First-principles data

At the PBEsol+DMFT level, CoNi5 in P4/mmm (-0.8% uniaxial strain along [110]) shows a maximum dynamically screened moment of a d shell in the paramagnetic state of 1.146 μB, a maximum short-time (τ = 0) d-shell moment of 1.719 μB and a ratio of the quasiparticle effective mass to the band mass of 2.403.
According to PBEsol+DMFT, SrCoS2O8 in C2/m, #12 (in the unit cell of BaCoS2O8) has a maximum dynamically screened moment of a d shell in the paramagnetic state of 2.915 μB and a maximum short-time (τ = 0) d-shell moment of 2.931 μB.
At the PBEsol+DMFT level, CrNiAuPd in Pmmm, #47 shows a maximum dynamically screened moment of a d shell in the paramagnetic state of 4.143 μB and a maximum short-time (τ = 0) d-shell moment of 4.260 μB.
At the PBEsol+DMFT level, Ti2MnFePt4 in Cmmm, #65 shows a maximum dynamically screened moment of a d shell in the paramagnetic state of 3.533 μB and a maximum short-time (τ = 0) d-shell moment of 3.694 μB.
At the PBEsol+DMFT level, MoSi2-type Ti2Zn shows a maximum dynamically screened moment of a d shell in the paramagnetic state of 0.149 μB, a maximum short-time (τ = 0) d-shell moment of 1.697 μB and a ratio of the quasiparticle effective mass to the band mass of 1.188.
At the PBEsol+DMFT level, NbV3Au4Al4 in C2/m, #12 (remark: not the ground state) shows a maximum dynamically screened moment of a d shell in the paramagnetic state of 2.730 μB and a maximum short-time (τ = 0) d-shell moment of 3.072 μB.
At the PBEsol+DMFT level, VAu in P4/nmm, #129 shows a maximum dynamically screened moment of a d shell in the paramagnetic state of 0.652 μB, a maximum short-time (τ = 0) d-shell moment of 2.022 μB and a ratio of the quasiparticle effective mass to the band mass of 1.636.
At the PBEsol+DMFT level, Ta2Nb2VN5 in P3m1, #156 shows a maximum dynamically screened moment of a d shell in the paramagnetic state of 0.050 μB, a maximum short-time (τ = 0) d-shell moment of 1.686 μB and a ratio of the quasiparticle effective mass to the band mass of 1.130.
According to PBEsol+DMFT, TiIrAl2 in Cmmm has a maximum dynamically screened moment of a d shell in the paramagnetic state of 0.391 μB, a maximum short-time (τ = 0) d-shell moment of 1.671 μB and a ratio of the quasiparticle effective mass to the band mass of 1.292.
According to PBEsol+DMFT, TiCoCuAl in Pmmm, #47 has a maximum dynamically screened moment of a d shell in the paramagnetic state of 0.210 μB, a maximum short-time (τ = 0) d-shell moment of 1.637 μB and a ratio of the quasiparticle effective mass to the band mass of 1.269.
According to PBEsol+DMFT, Zr2V2CN3 in Cmmm has a maximum dynamically screened moment of a d shell in the paramagnetic state of 0.523 μB, a maximum short-time (τ = 0) d-shell moment of 1.840 μB and a ratio of the quasiparticle effective mass to the band mass of 1.590.
According to PBEsol+DMFT, Cu2MnSiSe4 in I-42m has a maximum dynamically screened moment of a d shell in the paramagnetic state of 4.822 μB and a maximum short-time (τ = 0) d-shell moment of 4.841 μB.